First-principles data

We ran PBEsol on a free-standing 2D crystal of ordered Hf0.5Zr0.25Ti0.25S2 and found that its harmonic mean of the directional hole effective masses is 0.211 m0. We ran PBE+D3(BJ) on CsNiCl3-type CdCsBr3 (remark: doubtful) and found that its harmonic mean of the directional hole effective masses is 1.000 m0. We ran GLLB-SC on Sn3TiS6Se2 (space group Cm) and found that its harmonic mean of the directional hole effective masses is 0.719 m0. When AlSr4SbO8 (space group C2/m) is calculated with r²SCAN (remark: doubtful), the harmonic mean of the directional hole effective masses is 3.122 m0. When corundum-type In2O3 (space group R-3c) ((0001)-plane biaxial strain: -2.4%) is calculated with PBE (remark: doubtful), the harmonic mean of the directional hole effective masses is 1.295 m0. Experiment gives unstrained GaN (hexagonal, P63mc) a hole mass of 0.8 m_e (300 K). We ran PW91 on rock-salt GaN (uniaxial [111] strain of -0.8%) and found that its harmonic mean of the directional hole effective masses is 0.649 m0. We ran PBEsol on Y3CF5 (space group P-62m) (remark: doubtful) and found that its harmonic mean of the directional hole effective masses is 0.570 m0. When the magnesium zinc oxide Mg2ZnO3 (space group P-3m1) is calculated with LDA (remark: doubtful), the harmonic mean of the directional hole effective masses is 1.114 m0. When Li5SbO (space group F-43m) is calculated with r²SCAN, the harmonic mean of the directional hole effective masses is 0.326 m0. We ran PBE+D3(BJ) on ordered Mg0.25Cd0.25Zn0.5S (space group P3m1) (uniaxial strain ∥ [11-20]: +1.5%, transverse dimensions constant) and found that its harmonic mean of the directional hole effective masses is 0.547 m0, its energy difference ΔE with respect to the unstrained lattice is 1.486 meV/atom and its σ (uniaxial, tension positive) is 1.362 GPa. When ordered Ta0.5Nb0.5VO5 (space group Pm) (uniaxial [010] strain of -2%) is calculated with revPBE, the harmonic mean of the directional hole effective masses is 2.869 m0. When ordered W0.25Mo0.75Te2 (space group Pmm2) is calculated with GLLB-SC (remark: doubtful), the harmonic mean of the directional hole effective masses is 0.631 m0. When ZrTiO4 (space group I-4m2) is calculated with PBEsol, the harmonic mean of the directional hole effective masses is 2.645 m0. We ran LDA on orthorhombic SiSe2 (space group Ibam) ((100)-plane biaxial strain: +1%) and found that its harmonic mean of the directional hole effective masses is 1.111 m0, its energy difference ΔE with respect to the unstrained lattice is 1.046 meV/atom and its mean in-plane stress σ∥ (positive = tensile) is 0.629 GPa. We ran r²SCAN on corundum-type Rh2O3 (+1.6% biaxial strain parallel to (0001), zero out-of-plane strain) and found that its harmonic mean of the directional hole effective masses is 2.328 m0, its energy difference ΔE with respect to the unstrained lattice is 9.482 meV/atom and its mean in-plane stress σ∥ (positive = tensile) is 8.639 GPa. When a free-standing 2D crystal of copper chloride CuCl is calculated with GFN1-xTB (tight binding), the harmonic mean of the directional hole effective masses is 7.564 m0.